crystal  symmetry  system  method  remark  result
gas-phase dissociation Sb(tBu)Cl2⁻ → Sb(tBu)Cl + Cl⁻  -  -  ωB97M-V//ωB97X-D3(BJ)  not checked against measurements  fragmentation energy at 0 K 1.36 eV
α-cristobalite SiO2(101) with 4.9 single silanols per nm²  -  band of the O-H stretch of hydrogen-bonded OH bonded to Ru and Si (one mode per cell) at the reacting site after the step O-Ru(C5H5)(CO)2* + H2O → O-Ru(OH)(CO)2* + CpH (earlier: RuCpEt(CO)2 binds at O-H and loses Et as C2H6), 1.6 nm² cell  rev-vdW-DF2  such values missed their lab check in r2SCAN+rVV10; the product may have lower forms  ω_harm 3460 cm⁻¹
A-type La2O3  -  Sr–Y complex (Sr_La–Y_La), charge state 0, total spin 1/2, approximate point group C1  DD-PBE0 on HSE06 geometries  a lower, rearranged state exists  net unpaired spin on all lanthanum atoms combined 0.00 electrons; net unpaired spin on all oxygen atoms combined 1.02 electrons; net unpaired spin on all strontium atoms combined -0.01 electrons; net unpaired spin on all yttrium atoms combined -0.01 electrons
HfZrO4  Pc  F–W complex (F_O–W_Hf), polar orthorhombic phase, Hf and Zr in alternate (001) planes, charge +1, spin 1, on the O site with 2 Hf and 1 Zr at a mean 2.11 Å, about C1 symmetry, nucleus: Hf with 7 O at 2.03 to 2.24 Å, 3.42 Å from the atom with the most spin  r²SCAN on HSE06 geometries  hardly checked against measurements for such a metal; the isotropic part lacks core polarization  A_iso(¹⁷⁷Hf) 9.40 MHz; ¹⁷⁷Hf anisotropic hyperfine parameter b (A∥ = a + 2b) 0.41 MHz
amorphous Si44O66 cell representing SiOₓ at x = 1.5  -  reaction Si-Si + H2 → Si-H + H-Si of one molecule with one Si-Si bond, at one 2.41 Å bond picked as typical, with the attacked Si bonded to 4 Si, and the leaving Si to 2 O and 2 Si at angles of 102°, 110° and 118° to the bond  r²SCAN+rVV10  barely checked against measurements; the glass is a bond-switching model; other bonds change too; probably about 0.2 eV too low, to judge by coupled cluster on molecules  barrier height ΔE‡ relative to the infinitely separated molecule and glass 2.18 eV; energy barrier relative to the most stable pre-reaction complex at the bond 2.31 eV
Zr  P63/mmc  Ge on Zr's site  RPBE on r²SCAN geometries  not checked against measurements  E_sol(Ge) vs. bulk Ge -0.95 eV
wurtzite ZnO(10-10) fluorinated to 11.9 F/nm²  -  C atom (bonded to 3 H and Si; one of 2 alike) of intact adsorbed SiMe2(NMe2)2, adsorbed at a surface density of 0.75 × 10¹⁴ per cm²  PBEsol ΔSCF on r²SCAN+rVV10 geometries  not checked against measurements; the surface is metastable, as it has a lower form; a bond of the surface opens  C 1s core-level shift with respect to C bound to 3 H and Si in gaseous bis(dimethylamino)dimethylsilane 1.29 eV
Mg_2 on F-terminated TiN(111), F filling every site of the next N layer  -  no chemical reaction with the support  DFT-PBEsol  the same calculation in r2SCAN+rVV10 missed its lab check; an idealized termination  heaped or upright form energy, taken relative to the flat-lying form -0.02 eV